DFT results

r2SCAN on r2SCAN+rVV10 geometries run on α-cristobalite SiO2(101) with 4.9 NH2 per nm², surface N atom (bonded to 3 H and Si; donating an H bond to Cl, donating an H bond to N; level with the adsorbate-free surface's top heavy atom) beside reacted HCl (split into Cl (with no bond to the surface) and H (on N)), coverage 0.61 per nm² (remark: one of several forms of this termination; the surface is metastable, as it has a lower form; other products may be lower) finished: ground-state partial charge on N from Bader analysis = -1.53 e, net Bader charge of the core-ionized nitrogen atom, core-hole charge included = -1.42 e
RPBE on rescaled r2SCAN geometries run on hexagonal Ru in P63/mmc, #194, substrate-free layer, 1.17 nm thick, parallel to the (10-10) plane, 10 atomic planes, Ru termination top and bottom with bulk-truncated d_12 = 0.78 Å, ordered F adsorption on the top side, coverage 8.7 atoms/nm², 300 K, I ∥ [1-210] (remark: not checked against measurements; functionals differ widely on its moments) finished: ballistic conductance per width G/W at -0.2 eV relative to the Fermi level = 18.6 G₀/nm, ballistic conductance per width G/W at -0.1 eV relative to the Fermi level = 18.0 G₀/nm, ballistic conductance per width G/W at +0.1 eV relative to the Fermi level = 18.0 G₀/nm, ballistic conductance per width G/W at +0.2 eV relative to the Fermi level = 19.2 G₀/nm
transition-state theory on HSE06-D3(BJ)//r2SCAN+rVV10 run on bare AlN(10-10), reaction NH2N(CH3)2(g) → NH2* + N(CH3)2* (dissociative adsorption; NH2 goes to the N atom and N(CH3)2 to the Al atom) at two top atoms that face each other across a trough (bare Al and bare N), A_cell = 1.23 nm² (remark: r2SCAN+rVV10 missed its lab check on barriers) finished: log_10 r for barrier crossing from the gas phase (r in s⁻¹ per unoccupied site, p = 1 Torr, T = 1100 °C) = 1.1, log_10 r for barrier crossing from the gas phase (r in s⁻¹ per unoccupied site, p = 1 Torr, T = 1350 °C) = 1.3, log_10 r for barrier crossing from the gas phase (r in s⁻¹ per unoccupied site, p = 1 Torr, T = 1600 °C) = 1.5, log10 of the rate constant (s⁻¹) for reaction from the adsorbed state at 1100 °C = 4.4, log10 of the rate constant (s⁻¹) for reaction from the adsorbed state at 1350 °C = 6.1, log10 of the rate constant (s⁻¹) for reaction from the adsorbed state at 1600 °C = 7.3
ωB97M-V//ωB97X-D3(BJ) run on gas-phase ligand exchange Rh(acac)(cod) + AlI3 → Rh(cod)I + Al(acac)I2, acac: acetylacetonate, cod: 1,5-cyclooctadiene (remark: not checked against measurements; a far lower saddle may exist) finished: enthalpy of the singlet transition state for step 2 of 2 relative to the separated reactants at 298 K = -145.3 kJ/mol
DD-PBE0 on HSE06 geometries run on α-Al2O3, (Cl_O + Y_Al) complex, charge 0, spin 1/2, about C1 symmetry, nucleus: O with 4 Al at 1.86 to 1.99 Å, 3.13 Å from the atom with the most spin (remark: this charge is never the stable one) finished: ¹⁷O A_iso = -42.8 MHz, ¹⁷O anisotropic HFCC A_aniso (A∥ = A_iso + 2A_aniso) = -2.36 MHz, C_Q(¹⁷O) = 2.16 MHz, site spin magnetisation (Voronoi-cell integration) = 0.041 electrons
r2SCAN run on SiC in F-43m, Mg on Si's site at the Si core of the 90° Shockley partial, Burgers vector 1/6⟨112⟩, line along ⟨110⟩, glide plane (111), core structure: glide set, with the double-period reconstruction, one defect per 12.3 Å of line (remark: this method missed its lab check in Si) finished: segregation energy from the bulk (charge state -1) to the dislocation core (charge state 0), Fermi level at mid-gap, sign chosen so that positive means attraction = 2.54 eV, binding energy to the dislocation in charge state +1 (positive = attractive) = 3.32 eV, binding energy to the dislocation in charge state 0 (positive = attractive) = 2.88 eV, binding energy to the dislocation in charge state -1 (positive = attractive) = 1.74 eV, binding energy to the dislocation in charge state -2 (positive = attractive) = 1.27 eV
r2SCAN run on a-InZnO (In:Zn = 5:1), In atom (with a share of the trapped electrons; neighbours O at 2.11, 2.17, 2.17 and 2.62 Å; nearest metal In at 2.78 Å; 3.29 Å from the defect) at interstitial H (charge -1; as a hydroxyl; nearest metals In at 2.7 Å, In at 2.7 Å, In at 2.9 Å, In at 3.3 Å and In at 3.3 Å) (remark: not checked against measurements; a learned potential made the glass; metals trap two of the electrons, and in HSE06 such forms are almost never as stable as charge +1; includes a lasting rearrangement of the glass; without the cell's charged background, about 0.2 eV higher per unit of positive charge; with the core hole its sign may differ) finished: ΔE_B(In 1s, initial state) with respect to the pristine-film In average = 0.18 eV, In 1s BE shift (initial state only, same atom, defective minus pristine) = 0.50 eV
r2SCAN+rVV10 run on antipolar orthorhombic (Pbca) HfO2 with La on 12.5% of the cation sites and compensating vacancies on 3.12% of the O sites, with the dopants filling adjacent cation planes in turn, normal to the polar phase's a axis, σ = 0, Hf28La4O62 supercell (remark: not checked against measurements) finished: energy above the polar orthorhombic phase (Pca2_1) = -25.6 meV per formula unit
rev-vdW-DF2//r2SCAN+rVV10 run on hydroxyl-covered β-Ga2O3(010) surface bearing 5.8 terminal and 5.8 bridging OH groups nm⁻², reaction O-H* + WF6 → O-WF5* + HF (first ligand exchange), in-plane supercell area 1.37 nm² (remark: not checked against measurements; a more strongly bound state lies off this path) finished: adsorption energy before reaction (negative if bound) = -0.76 eV
HSE06 on r2SCAN geometries run on a-InGaO (In:Ga = 1:5), O atom (bonded to 1 In and 2 Ga at 1.88 to 2.08 Å), pristine structure from quench run 4 (remark: such values missed their lab check; a learned potential made the glass) finished: nuclear quadrupole coupling constant C_Q of ¹⁷O = 4.30 MHz
RPBE run on near-interface Ge dangling bond backed by three Ge, HfO2 on Ge(001), 0.7 Å into the Ge from interface 2, the lower (001) face of Ge against HfO2, total charge 0, reaction: Ge-H + H′2 → Ge-H′ + HH′ (remark: one path at one site in one model; an end point may not be fully relaxed; more than one step, with one saddle converged; the path dips below its start; not checked against measurements) finished: E_TS − E_IS = 1.10 eV
PBEsol on HSE06 geometries run on anatase O2Ti in I41/amd, #141, point defect Cr_Ti, charge +1, spin 1/2, about Cs symmetry, nucleus: Cr with 6 O at 1.63 to 2.07 Å, part of the defect and with the most spin (remark: not checked against measurements) finished: ⁵³Cr quadrupole coupling constant = -7.79 MHz
RPBE run on volume diffusion of Zr in fcc Rh (remark: the same calculation in r2SCAN missed its lab check) finished: activation energy for diffusion (including any defect formation energy) = 3.23 eV
r2SCAN run on amorphous In-Ga-Zn-O (In:Ga:Zn = 1:1:2), O atom (bonded to 1 In and 3 Zn at 1.88 to 2.27 Å), pristine structure from quench run 7 (remark: such values missed their lab check; a learned potential made the glass) finished: nuclear quadrupole coupling constant C_Q of ¹⁷O = 2.48 MHz, η (EFG) = 0.53
HSE06 run on tetragonal HfO4Si in I41/amd, #141, point defect Zn_Hf, charge -1, spin 1/2, about Cs symmetry, nucleus: Zn with 6 O at 2.06 to 2.26 Å, part of the defect, 2.7 Å from the atom with the most spin (remark: this charge is never the stable one) finished: eQV_zz/h (⁶⁷Zn) = 15.9 MHz, quadrupole asymmetry parameter = 0.14, site spin magnetisation (Voronoi-cell integration) = 0.001 electrons, s-orbital spin population in the atom's PAW sphere = -0.001 electrons, site-projected net spin of p character (PAW sphere) = -0.002 electrons, d contribution to the site's PAW-sphere spin magnetisation = 0.005 electrons
HSE06 on r2SCAN+rVV10 geometries run on monoclinic (P21/c) ZrO2 with Al on 3.12% of the cation sites and Cl on 1.56% of the anion sites, stress-free, one quasi-random Zr31AlO63Cl cell (remark: not checked against measurements) finished: theoretical band-gap energy (counting any defect levels) = 5.19 eV
DD-r2SCAN run on bixbyite In2O3, point defect Cd_In, In site in a shell of 6 O, mean radius 2.19 Å, charge states 0 and -1 with net moments of 1 μB and 0 μB respectively (remark: the host also self-traps holes; such values missed their lab check) finished: E_em for hole capture at q = -1 (vertical, if radiative) = 0.66 eV, vertical valence-band-to-defect transition energy, initial charge 0 = 1.93 eV
transition-state theory on HSE06-D3(BJ)//r2SCAN+rVV10 run on clean Si(111)-(2×2) adatom reconstruction, reaction PCl3(g) → PCl2* + Cl* (dissociative adsorption; PCl2 goes to the Si adatom and Cl to the Si rest atom) at an adatom and the nearest rest atom (bare Si and bare Si), in-plane supercell area 1.54 nm² (remark: r2SCAN+rVV10 missed its lab check on barriers) finished: log10 of the rate constant in s⁻¹ from the adsorbed state at 800 °C = 10.3, log10 of the rate constant in s⁻¹ from the adsorbed state at 1000 °C = 10.5
ωB97M-V//ωB97X-D3(BJ) run on gas-phase ion-pair formation e⁻ + Co(NH2)(cod) → Co(cod)⁺ + NH2⁻ + e⁻, cod: 1,5-cyclooctadiene (remark: not checked against measurements) finished: 0 K thermochemical threshold energy = 7.79 eV
r2SCAN+rVV10 run on Pca2_1 Hf0.5Zr0.5O2(001) ferroelectric capacitor with Si-terminated CoSi2(001) electrodes under short-circuit boundary conditions, 8 cation planes thick, ordered alloy, fluorite-type CoSi2 strained to fit the film, abrupt single-domain model, polarization counted from cubic fluorite, with 1/2 O removed and 1/2 F added for each outermost cation at its top interface, polarized away from the top interface, planes counted from the interface that the polarization points away from (remark: not checked against measurements; the electrode is strained by up to 5.1%) finished: layer-projected DOS at the Fermi energy, cation layer 1 = 0.067 per eV per cation, layer-projected DOS at the Fermi energy, cation layer 2 = 0.0061 per eV per cation, layer-projected DOS at the Fermi energy, cation layer 3 = 0.00021 per eV per cation, layer-projected DOS at the Fermi energy, cation layer 4 = 1.5e-05 per eV per cation, layer-projected DOS at the Fermi energy, cation layer 5 = 2.8e-05 per eV per cation, layer-projected DOS at the Fermi energy, cation layer 6 = 0.00035 per eV per cation
PBEsol run on a single Ni adatom on Pt(100) (remark: the same calculation in r2SCAN+rVV10 missed its lab check on metal adatoms) finished: ΔE_ads from the free atom (negative = exothermic) = -5.201 eV
RPBE//rev-vdW-DF2 run on CHCCHCHC(a) → CCHCHC(a) + CH(a) at the Al-terminated Ni2Al3(10-11) surface finished: barrier height from the adsorbed reactant to the transition state = 1.43 eV
r2SCAN-D4/SMD//B3LYP-D4 with no outer waters run on aqueous conversion of [Ti(C6H5O3)(OH)(H2O)3]²⁺ (distorted octahedral, singlet, ligand bound by 1 carbonyl O and 1 phenolic O) to [TiO(C6H6O3)(H2O)4]²⁺ (octahedral, singlet, ligand bound by 1 phenolic O, protonated at carbonyl O), balanced by liquid water; ligand, in any protonation state: maltolate (remark: not checked against measurements) finished: standard Gibbs energy change (ΔG°, 25 °C) = 14.5 kJ/mol
PBEsol on rescaled r2SCAN geometries run on hexagonal MoP in P-6m2, #187, interstitial Cl (Cl_i) diffusion, path involves P kick-out, forming Cl_P (remark: not checked against measurements; the small cell strains the saddle, raising its energy; reaching this path from the most stable site may cost more) finished: 3D migration energy barrier E_m without zero-point correction = 2.55 eV, migration energy E_m for three-dimensional diffusion including r2SCAN ZPE = 2.52 eV
HSE06 ΔSCF on r2SCAN+rVV10 geometries run on bare zinc-blende ZnS(110), surface Zn atom (bonded to 2 S, and to O of the adsorbate; 0.4 Å below the adsorbate-free surface's top heavy atom; one of 2 alike) beside reacted O3 (split into 3 × O (on S and Zn)), coverage 0.82 per nm² (remark: its lab check passed, but had no case like this; its calibration, in a metal, may not carry over; other products may be lower) finished: E_B(Zn 2p3/2) (adsorbate-free surface E_vac = 0, calibrated to one experimental line) = 1027.42 eV
ωB97X-D3(BJ) run on gaseous MoO2(CH3CH2O)Br finished: molecular dipole moment = 3.92 D
HSE06 on r2SCAN geometries run on amorphous In-Ga-Zn-O (In:Ga:Zn = 2:1:3), O atom (bonded to 1 Ga and 2 Zn at 1.79 to 1.94 Å), pristine structure from quench run 4 (remark: such values missed their lab check; a learned potential made the glass) finished: nuclear quadrupole coupling constant C_Q of ¹⁷O = 4.79 MHz
HSE06 run on Si dangling bond with three N back-bonds plus an added O atom near the interface between Si3N4 and the polar faces of GaN, 1.0 Å into amorphous Si3N4 from interface 2 (N face, (000-1), of GaN) (remark: one site in one model; the passivant also bonds to other atoms) finished: M_tot (spin) for charge state 0 = 1 μ_B, nearest-neighbor distance of the O atom, to Si, charge state 0 = 1.594 angstrom, IAO partial charge on O (charge state 0) = -0.94 e, Hirshfeld spin moment of the N atom carrying the most spin, charge state 0 = 0.74 μ_B
RPBE on rescaled r2SCAN geometries run on cubic Al2Pt in Fm-3m, #225, point defect B_i, energetically preferred kick-out site, B on the Pt site with the Pt atom pushed off-lattice, B coordinated by 8 Al, B2H6 as B source, H2 as by-product (remark: not checked against measurements; the lowest interstitial has a host atom off its site, which may take a high barrier to reach; in the undisturbed crystal it would dissolve less, bind to vacancies much more strongly and perhaps move faster) finished: heat of solution without zero-point correction = 1.64 eV, energy of solution corrected for zero-point vibrations using r2SCAN frequencies = 1.28 eV
ωB97M-V//r2SCAN+rVV10 run on hydroxylated monoclinic HfO2(-111), with 2.3 terminal OH and 2.3 bridging OH per nm², reaction O-SiH2(NHtBu)* + H2O → O-SiH2(OH)* + tBuNH2 (co-reactant's ligand exchange; following O-H* + SiH2(NHtBu)2 → O-SiH2(NHtBu)* + tBuNH2; the grafted Si is bonded to two O of the surface), 1.31 nm² cell (remark: not checked against measurements; other bonds change too) finished: energy of reaction between isolated reactants and isolated products = -0.25 eV, reaction energy from separated reactants to adsorbed products, before desorption = -1.11 eV, product desorption energy = 0.86 eV
r2SCAN with HSE06 band edges run on monoclinic Al3N4Y in Cm, #8, point defect Ag_Y, alloy with ordered site occupancies finished: zero-phonon transition energy for electron capture by the q = 0 defect = 2.06 eV, relaxation energy E_rel (electron capture, initial charge 0) = 0.46 eV, mean phonon energy of the q → q − 1 electron-capture transition with q = 0 = 71 meV, lower bound on the HR factor for electron capture at charge 0 = 6.5, classical barrier for nonradiative electron capture in the 0 charge state = 1.38 eV, emission bandwidth at room temperature for electron capture by a center of charge 0 = 0.46 eV
DD-PBE0 on HSE06 geometries run on monoclinic O2Zr in P21/c, #14, (C_O + C_O) complex, charge +1, spin 1/2, on the O site with 3 Zr at a mean 2.09 Å and the O site with 3 Zr at a mean 2.09 Å, about C1 symmetry, nucleus: Zr with 6 O at 2.06 to 2.22 Å and 1 C at 2.38 Å, 2.38 Å from the atom with the most spin (remark: not checked against measurements) finished: ⁹¹Zr quadrupole coupling constant C_Q = -48.3 MHz